Computed values

r²SCAN with HSE06 band edges predicts that a Ba atom occupying a Sr lattice site in SrSeO3 (P21/m, No. 11) (growth conditions giving the lowest defect formation energy) (remark: further charges may be stable) has a formation energy with Fermi level in mid gap of 0.29 eV.
r²SCAN gives an Y5Ge3C(10-12) slab (P63/mcm, No. 193) (half a layer of C termination above Ge) an outer atoms move out from slab middle (C) of -1.66 Å.
r²SCAN+rVV10 gives a Sr3Al2As4(110) slab (C2/c, No. 15) (Sr termination above As) a tensile surface stress averaged over directions of 0.4 N/m.
r²SCAN+rVV10 with HSE06 band edges gives a Mg atom occupying an In lattice site in InAlAs2 (R3m, No. 160) (growth conditions giving the lowest defect formation energy) a formation energy with Fermi level in mid gap of 0.25 eV.